First-principles data

| Crystal | Space group | Case | Method | Remark | Result |
|---|---|---|---|---|---|
| NH3 adsorbed on Si(100)-(2×1), with one F on each dimer atom | - | coverage 0.85 per nm², intact | r2SCAN+rVV10 | - | Bader net charge on the adsorbed molecule or its fragments 0.07 e; adsorption-induced change in vacuum level, ΔE_vac -0.63 eV |
| unmodified cobalt (0001) | - | ordered monolayer of the carboxylic acid C3H6O2 (R-COOH → RCOO* + ½ H2, R = ethyl), coverage 5.44 molecules nm⁻², 2 per surface cell | r2SCAN+rVV10 on rev-vdW-DF2 geometries | this kind of calculation missed its lab check; such changes were mostly too negative | change in work function after coating (Δφ) -1.63 eV |
| Ti(CH3)Cl2* → Ti(CH3)Cl* + Cl* on the Al-terminated Al3Ti(110) surface | - | - | optB88-vdW//rev-vdW-DF2 | this method puts whole depositions too far uphill | reaction energy at infinite separation of the adsorbed species 0.37 eV |
| isolated Al adatom on Ir(111) | - | - | r2SCAN+rVV10 | - | shortest distance to an Ir atom at the most stable adsorption site 2.43 Å; vertical distance above the outermost atom of the clean surface, at the minimum-energy site 1.83 Å; Bader charge at the most stable site 1.48 e; abs(ms) of the adatom from Hirshfeld partitioning, lowest-energy adsorption site 0.00 μB; E(hcp) − E(fcc) -0.121 eV |
| zinc-blende GaP | - | phosphorus-site oxygen (OP) | r2SCAN | - | unpaired-electron count n_unp at a net charge of +1 0.0; unpaired-electron count n_unp at a net charge of 0 1; unpaired-electron count n_unp at a net charge of -1 0.0; on-site magnetic moment of O in the 0 charge state, integrated over the PAW sphere 0.05 μB |
| clean α-Al2O3(0001) slab | - | C atom (bonded to 2 H, C and S) of intact adsorbed EtSH, adsorption density 0.73 nm⁻² | PBEsol ΔSCF on r2SCAN+rVV10 geometries | not checked against measurements | core-level C 1s binding-energy shift (relative to C bonded to 2 H, C and S in gaseous EtSH) -0.29 eV |
| O_i in a-In-Ga-Zn-O (In:Ga:Zn = 2:1:1) | - | charge 0, as a peroxide ion, with O bonded to Zn at 2.09 Å, Zn at 2.13 Å, In at 2.36 Å, and O bonded to Ga at 1.95 Å, Zn at 2.08 Å, In at 2.36 Å | r2SCAN | a learned potential made the glass | O–O bond distance 1.509 Å; highest harmonic vibrational frequency of the defect atoms (host fixed) 852 cm⁻¹; average net Bader charge on that O -0.72 e |
| orthorhombic Nb2B3 | Cmcm | structure optimized with r2SCAN, axes chosen so that b > a > c | r2SCAN + Boltzmann transport with a constant mean free path | not checked against measurements | transverse ordinary magnetoresistance Δρ/ρ0 (three-axis mean, B × mean free path = 100 T·nm) 2.1 %; transverse ordinary magnetoresistance Δρ/ρ0 (three-axis mean, B × mean free path = 1000 T·nm) 50 %; longitudinal orbital MR (three-axis average, field × mean free path = 100 T nm) 1.0 %; longitudinal orbital MR (three-axis average, field × mean free path = 1000 T nm) 19 % |
| InP (F-43m) at a substitutional C doping level of 6.1×10²⁰ cm⁻³ (P-site dopant fraction x = 3.12%) | - | periodic doping, neutral charge state, lattice vectors held at pristine r2SCAN+rVV10 values, SOC off | TASK on r2SCAN geometries | the same calculation in HSE06 missed its lab check | rigid-band blue shift of the absorption edge of the undoped host at the same hole density 0.329 eV; plasma effective mass of holes (undoped host, rigid bands, same carrier density) 0.497 mₑ; bare plasma frequency ωp of the pristine host under rigid-band p-type doping to the same carrier density 1.30 eV |
| the aqueous cleavage of the Si-Cl bond of SiH3-Cl by water | - | 3 further explicit waters, in pure water, associative path | r2SCAN-D4/SMD//B3LYP-D4 | this method missed its lab check | ΔG of the reactant complex vs. separated reactants (25 °C) 19.2 kJ/mol; Gibbs free energy of the intermediate (adduct) relative to the separated reactants at 25 °C 12.8 kJ/mol; free energy of the second transition state (Si–Cl bond breaking and hydrogen transfer) with respect to the isolated reactants at 25 °C 13.7 kJ/mol; relative Gibbs energy of the post-reaction complex (25 °C, separated reactants as zero) -13.9 kJ/mol |
| bare Mo(110) slab | - | reaction [C2H5O]* + Mo(CO)6 → [C2H5O]Mo(CO)5* + CO at a full inhibitor layer of ethanol (bound by EtOH → C2H5O* + ½ H2; 5.9 per nm²), less one molecule per cell,, at a gas pressure of 10 Pa, in a 1.54 nm² simulation cell | transition-state theory on optB88-vdW//r2SCAN+rVV10 | not checked against measurements; a structure isn't fully relaxed; an upper limit; from a constrained structure, not a true saddle; other bonds change too; the reference layer relaxed to a lower form; the true top may be higher; with estimated vibrations | Arrhenius activation energy at 250 °C, relative to the adsorbed state 3.85 eV; log10 of the first-order rate constant for reaction of the adsorbed species, in s⁻¹, at 250 °C -24.0; log10 of the reaction probability at 250 °C -16.9 |
| aqueous half-reaction [Sn(H2O)6]⁴⁺ + 2 e⁻ ⇌ [Sn(H2O)5]²⁺ + H2O | - | - | ωB97M-V/SMD//B3LYP-D4 with no outer waters and a literature proton hydration energy | this method missed its lab check; the method's mean absolute error on like measurements is 0.49 V | E°_red (vs. SHE) 1.49 V |
| fluorine substituting for oxygen in amorphous indium gallium oxide with In:Ga = 3:1 | - | site-averaged | HSE06 | a learned potential made the glass; not checked against measurements | reaction energy for filling the oxygen vacancy with ½F2 (charge state +2 → +1, Fermi level at the CBM, negative if favorable) -3.98 eV |
| RuCp2 adsorbed on Ru(10-15) | - | - | detailed balance with unit sticking on r2SCAN+rVV10//rev-vdW-DF2 | the same calculation in rev-vdW-DF2 missed its lab check on binding energies; some starts fell apart, so it may be short-lived | log10(k_des/s⁻¹) at 200 °C -25.1; log10(k_des/s⁻¹) at 300 °C -17.8; log10(k_des/s⁻¹) at 400 °C -12.8 |
| NH2⁻ formation from gaseous Sn(NH2)3 by electron-induced ion-pair dissociation, leaving Sn(NH2)2⁺ | - | - | CCSD(T)//ωB97X-D3(BJ) | not checked against measurements | Eth (thermochemical, 0 K) 9.02 eV |
| orthorhombic RhSi(111) surface | Pnma | outer planes as cut: Rh/Si2/Rh/Si at depths of 0.0/0.1/0.3/0.4 Å, axes: 5.6 × 3.1 × 6.4 Å | RPBE//rev-vdW-DF2 | not checked against measurements | surface formation energy 1.8 J/m2 |
| m-ZrO2 | - | nitrogen-hydrogen pair (N_O–H_i), charge 0, at a 3-fold site of O, C1 symmetry, atom: the defect's H, with 1 N and 2 Zr as neighbours | r2SCAN | - | on-site force constant along the stiffest axis (all other atoms fixed) 39.9 eV/Å²; middle eigenvalue of the on-site force-constant matrix with all other atoms held fixed 2.64 eV/Å²; on-site force constant along the softest direction (all other atoms fixed) 1.52 eV/Å²; harmonic ZPE(H) − ZPE(D) 84 meV |
| wurtzite ZnO | - | zinc-site calcium (CaZn), charge state 0, defect concentration 1×10²⁰ cm⁻³, orientational average | r2SCAN + T-matrix and Boltzmann transport | this method missed its lab check | κL (300 K, defect mass perturbation only) 46.1 W/(m·K); lattice thermal conductivity κL at 300 K including only the force-constant perturbation of the defect 36.2 W/(m·K) |
| amorphous InGaZnO4 (a-InGaZnO4) | - | O atom (bonded to 2 In, 1 Ga and 1 Zn; 2.92 Å from the defect) at interstitial H (charge -1; as a hydroxyl; nearest metals Zn at 2.4 Å, Zn at 2.5 Å, In at 2.6 Å, Zn at 3.0 Å and Ga at 3.4 Å) | LAK on r2SCAN geometries | such values missed their lab check; a learned potential made the glass; metals trap two of the electrons, and in HSE06 such forms are almost never as stable as charge +1; the sign means little, as η is near 1 | ¹⁷O QCC (C_Q) -2.57 MHz |
| non-crystalline In–Ga–Zn oxide with [In]:[Ga]:[Zn] = 1:3:2 | - | O atom (bonded to 1 In, 2 Ga and 1 Zn; 3.57 Å from the defect) at interstitial H (charge -1; as H on metal; nearest metals Zn at 1.6 Å, Ga at 2.2 Å, Zn at 2.7 Å, Ga at 2.9 Å and In at 3.0 Å) | LAK on r2SCAN geometries | such values missed their lab check; a learned potential made the glass; usually not the lowest form at this charge | ¹⁷O QCC (C_Q) -1.67 MHz |
| surface reaction Al(CH3)3Cl(ads) + Rh(CO)2(ads) → Al(CH3)2Cl(ads) + Rh(CH3)(CO)2(ads) on Rh(211) | - | - | rev-vdW-DF2 | this method puts whole depositions too far uphill; a pose with a barely broken bond is lower | reaction energy at infinite separation of the adsorbed species -1.39 eV |
| CH3OH/PtSi(011), Si-terminated, axes b < a < c | - | - | rev-vdW-DF2 | - | shortest O–Si bond length between adsorbate and surface 1.90 Å; maximum C-H bond length within the adsorbate 1.10 Å; d(C–O) in the adsorbate 1.48 Å; d(O–H) in the adsorbate 0.99 Å |
| polar orthorhombic (Pca21) HfO2 with Si on 6.25% of the cation sites | - | (001) film at 0% biaxial strain, one quasi-random Hf30Si2O64 cell, lowest unconstrained path found for polarization reversal in 32 formula units | HSE06 on r2SCAN+rVV10 geometries | not checked against measurements; the path passes a structure below both polar states | polarization switching barrier 6.8 meV per formula unit |
| bare NiAl(110) | - | Ru atom (in a molecule with no bond to the surface; bonded to 10 C) of intact adsorbed Ru(EtCp)2, coverage 1.08 per nm² | r2SCAN ΔSCF on r2SCAN+rVV10 geometries | its lab check passed, but had no case like this; its calibration, in a metal, may not carry over; the hole is probably overscreened in this small cell; a charge-transfer final state, so the main line may lie higher; less sure for a transition metal in a compound | Ru 3d5/2 core-level binding energy (CLBE, Fermi-level reference, aligned to one measured peak) 280.16 eV |